DFT results

monoclinic ordered Mg0.5Zn0.5SiN2 (Pc) / PBEsol+D3 (remark: doubtful: it includes the strain energy of another functional's geometry) / ΔH_mix relative to ZnSiN2 (Pna21) and MgSiN2 (Pna21) -2.833 meV per atom